crystal	space group	case	functional	remark	result
MgNi2O4	C2/m	Zn substituting for Ni (site 1 of 3), 1 in 8	HSE06 hybrid DFT	-	net spin magnetization integrated over the cell 6 μB; highest spin magnetic moment among all atomic sites 0.905 μB
CuH3NCl	I213	neutral H vacancy, 48-atom cell	DFT-LDA	-	net spin magnetization integrated over the cell 0.999 μB; highest spin magnetic moment among all atomic sites 0.341 μB
orthorhombic SnSiGe2	#26	niobium replacing tin (Nb_{Sn}) (site 2 of 2), site fraction 1/8	r²SCAN+rVV10	-	net spin magnetization integrated over the cell 1.035 μB; highest spin magnetic moment among all atomic sites 0.742 μB
monoclinic Al6PAs5	#8	neutral aluminum vacancy defect (Vac_{Al}) (site 3 of 4), 36-site supercell	rSCAN	doubtful: the moment doesn't fit the electron count, so bands are partly filled on this k-mesh	net spin magnetization integrated over the cell 1.778 μB; highest spin magnetic moment among all atomic sites 0.201 μB
Ruddlesden-Popper Ba2ZrO4	-	bismuth replacing barium (Bi_{Ba}), site fraction 1/10	r2SCAN meta-GGA	-	net spin magnetization integrated over the cell 1 μB; highest spin magnetic moment among all atomic sites 0.164 μB
coesite (SiO2)	#15	rhenium replacing silicon (Re_{Si}) (site 2 of 2), site fraction 1/8	DFT-LDA	-	net spin magnetization integrated over the cell 1.001 μB; highest spin magnetic moment among all atomic sites 0.739 μB
rhombohedral Ge3Si	#160	indium replacing germanium (In_{Ge}) (site 1 of 6), site fraction 1/24	DFT-LDA	doubtful	net spin magnetization integrated over the cell 0.001 μB; highest spin magnetic moment among all atomic sites 0.000 μB
tetragonal K2MnCl4Br2	#139	rhenium replacing manganese (Re_{Mn}), site fraction 1/4	r2SCAN meta-GGA	-	net spin magnetization integrated over the cell 12 μB; highest spin magnetic moment among all atomic sites 3.068 μB
PdSe	P42/m	Fe substituting for Pd (site 2 of 3), 1 in 16	HSE06 hybrid DFT	-	net spin magnetization integrated over the cell 2.007 μB; highest spin magnetic moment among all atomic sites 2.183 μB
trigonal Mg2Cd3ZnS6	#156	copper replacing cadmium (Cu_{Cd}) (site 1 of 3), site fraction 1/12	DFT-LDA	doubtful: the moment doesn't fit the electron count, so bands are partly filled on this k-mesh	net spin magnetization integrated over the cell 0.539 μB; highest spin magnetic moment among all atomic sites 0.194 μB
monoclinic CsAsH2	#8	neutral cesium vacancy defect (Vac_{Cs}), 48-site supercell	TPSSh	-	net spin magnetization integrated over the cell 1 μB; highest spin magnetic moment among all atomic sites 0.063 μB
Bi2Te3	-	neutral bismuth vacancy defect (Vac_{Bi}) (5-fold site) in a sheet, 30-site supercell	r2SCAN meta-GGA	-	net spin magnetization integrated over the cell 1 μB; highest spin magnetic moment among all atomic sites 0.314 μB
orthorhombic BaAl4S7	#31	arsenic replacing sulfur (As_{S}) (site 3 of 4), site fraction 1/14	DFT (PBEsol)	-	net spin magnetization integrated over the cell 1 μB; highest spin magnetic moment among all atomic sites 0.336 μB
trigonal Zr3Si5C8	#156	boron replacing carbon (B_{C}) (site 5 of 8), site fraction 1/24	TASK	-	net spin magnetization integrated over the cell 1.005 μB; highest spin magnetic moment among all atomic sites 0.305 μB
tetragonal HfTi2Pt4Sb4	#121	tantalum replacing titanium (Ta_{Ti}), site fraction 1/8	WC	doubtful	net spin magnetization integrated over the cell 0.463 μB; highest spin magnetic moment among all atomic sites 0.106 μB
trigonal LaBSiO5	#144	neutral copper interstitial (Cu_{i}), 24-site supercell	r2SCAN meta-GGA	-	net spin magnetization integrated over the cell 1 μB